CaLa2Fe3Ru3Si6 (space group I-4m2), double counting: fixed, bands: r2scan, kelvin: 600 by r2SCAN+DMFT at 600 K with a fixed double counting, paramagnetic → DMFT gap in the paramagnetic phase 0.0 eV, DMFT long-time local moment along one axis in the paramagnetic state, maximum over sites 0.88 μB, maximum instantaneous local moment along a single axis (DMFT) 1.91 μB